[CCSD(T)//ωB97X-D3(BJ)] the gas-phase ligand exchange NbCl5 + AlI3 → NbCl4I + AlClI2 (remark: not checked against measurements): reaction enthalpy at 298 K = -8.6 kJ/mol
[r2SCAN+rVV10//PBE0-D3(BJ)] gas-phase reaction Al(acac)(CH3)2 → Al(CH3C(O)CHC(CH2)O)(CH3) + CH4, acac: acetylacetonate (remark: the same calculation in ωB97M-V missed its lab check): reaction enthalpy at 298 K = 105.0 kJ/mol
[CCSD(T)//ωB97X-D3(BJ)] gas-phase reaction HfCpCl3 + SiF(OSiH3)3 → HfCpCl2F + SiCl(OSiH3)3, second reactant: a molecular model of a fluoride; surface modeled: silica (remark: not checked against measurements): reaction enthalpy at 298 K = 40.3 kJ/mol
[rev-vdW-DF2//PBE0-D3(BJ)] the gas-phase reaction Ir(MeCp)(chd) → Ir(chd) + MeCp, chd: 1,3-cyclohexadiene (remark: not checked against measurements): reaction enthalpy at 298 K = 485.6 kJ/mol
[ωB97M-V//ωB97X-D3(BJ)] gas-phase formation of MoO(NH₂NH)F₃ and HF from MoOF₄ and N₂H₄ by protonolysis (remark: this method missed its lab check on transition metals' reaction enthalpies): reaction enthalpy at 298 K = -6.3 kJ/mol, Gibbs energy of reaction at 100 °C and 1 bar = 2.4 kJ/mol, Gibbs energy of reaction at 200 °C and 1 bar = 4.4 kJ/mol, Gibbs energy of reaction at 300 °C and 1 bar = 6.2 kJ/mol, Gibbs energy of reaction at 400 °C and 1 bar = 7.8 kJ/mol
[RPBE//PBE0-D3(BJ)] gas-phase reaction Al(C2H5)F2 → AlHF2 + C2H4 (remark: the same calculation in ωB97M-V missed its lab check): reaction enthalpy at 298 K = 107.1 kJ/mol
[ωB97M(2)//PBE0-D3(BJ)] the gas-phase reaction TiCl3(OEt) → TiCl3(OH) + C2H4 (remark: not checked against measurements): reaction enthalpy at 298 K = 88.0 kJ/mol
[RPBE//PBE0-D3(BJ)] the gas-phase reaction Al(CH3)2Cp → Al(CH3)Cp + CH3 (remark: not checked against measurements): reaction enthalpy at 298 K = 276.8 kJ/mol
[ωB97M-V//PBE0-D3(BJ)] gas-phase reaction HfEt4 + H2O → HfEt3(OH) + C2H6 (remark: not checked against measurements): reaction enthalpy at 298 K = -198.6 kJ/mol, Gibbs energy of reaction at 298 K and 1 bar = -201 kJ/mol, Gibbs energy of reaction at 500 K and 1 bar = -204 kJ/mol, Gibbs energy of reaction at 700 K and 1 bar = -207 kJ/mol
[r2SCAN+rVV10//PBE0-D3(BJ)] gas-phase reaction CH2C(OH)CHCO → CH2C(O)CHCO + H (remark: not checked against measurements): reaction enthalpy at 298 K = 315.5 kJ/mol
[PBE0-D3(BJ)] gas-phase reaction BCl2(NHiPr) → BHCl2 + HN=CMe2 (remark: not checked against measurements): reaction enthalpy at 298 K = 222.7 kJ/mol, reaction entropy at 298 K and 1 bar = 177 J/(mol K)
[CCSD(T)//ωB97X-D3(BJ)] homogeneous gas reaction MoO₂Br₂ + CH₃OH → MoO(CH₃O)(OH)Br₂ (addition route) (remark: not checked against measurements): reaction enthalpy at 298 K = -16.4 kJ/mol
[RPBE//PBE0-D3(BJ)] the gas-phase reaction Zr(N(CH3)2)3Cp → Zr(N(CH3)2)2(CH3N)Cp + CH3 (remark: not checked against measurements): reaction enthalpy at 298 K = 268.2 kJ/mol
[PBE0-D3(BJ)] gas-phase reaction SiH3(SiMe3) → SiH2 + SiHMe3: reaction enthalpy at 298 K = 243.8 kJ/mol, reaction entropy at 298 K and 1 bar = 148 J/(mol K)
[ωB97M-V//ωB97X-D3(BJ)] the gas-phase addition MoO2(acac)2 + HCl → MoO(acac)2(OH)Cl, acac: acetylacetonate (remark: not checked against measurements): reaction enthalpy at 298 K = 13.6 kJ/mol, Gibbs energy of reaction at 100 °C and 1 bar = 67.4 kJ/mol, Gibbs energy of reaction at 200 °C and 1 bar = 82.0 kJ/mol, Gibbs energy of reaction at 300 °C and 1 bar = 96.7 kJ/mol, Gibbs energy of reaction at 400 °C and 1 bar = 111.2 kJ/mol
[rev-vdW-DF2//PBE0-D3(BJ)] the gas-phase reaction HfCpCl3 → HfCpCl2 + Cl (remark: not checked against measurements): reaction enthalpy at 298 K = 485.4 kJ/mol
[CCSD(T)//ωB97X-D3(BJ)] bimolecular gas-phase abstraction step CH₃ + IrH(CO)₄ → CH₄ + Ir(CO)₄ (remark: the same calculation in ωB97M-V missed its lab check on transition metals' reaction enthalpies; strong spin-orbit coupling is left out): reaction enthalpy at 298 K = -124.5 kJ/mol
[optB88-vdW//PBE0-D3(BJ)] gas-phase reaction AlH(CH3)F → Al(CH3)F + H (remark: not checked against measurements): reaction enthalpy at 298 K = 342.9 kJ/mol
[r2SCAN-D4//PBE0-D3(BJ)] gas-phase reaction Al(N(CH3)2)2(MeCp) → AlH(N(CH3)2)(MeCp) + CH3NCH2 (remark: not checked against measurements): reaction enthalpy at 298 K = 149.0 kJ/mol
[r2SCAN+rVV10//PBE0-D3(BJ)] gas-phase reaction AlH(CH3)Cl → AlH(CH3) + Cl (remark: not checked against measurements): reaction enthalpy at 298 K = 500.8 kJ/mol
[r2SCAN+rVV10//PBE0-D3(BJ)] gas-phase reaction RhH(CO)4 → RhH(CO)3 + CO (remark: not checked against measurements): reaction enthalpy at 298 K = 101.3 kJ/mol
[CCSD(T)//PBE0-D3(BJ)] gas-phase reaction CH3CCN(CH3)CH3 → CH3N(CH3)CCCH2 + H (remark: not checked against measurements): reaction enthalpy at 298 K = 369.0 kJ/mol
[r2SCAN-D4//PBE0-D3(BJ)] gas-phase reaction Zn(C2H5)(dmap) → Zn(dmap) + C2H5, dmap: 1-dimethylamino-2-propoxide (remark: not checked against measurements): reaction enthalpy at 298 K = 263.1 kJ/mol
[CCSD(T)//ωB97X-D3(BJ)] gas-phase oxidative addition of HCl to Ru(CO)₃ to form RuHCl(CO)₃ (remark: the same calculation in ωB97M-V missed its lab check on transition metals' reaction enthalpies): reaction enthalpy at 298 K = -204.1 kJ/mol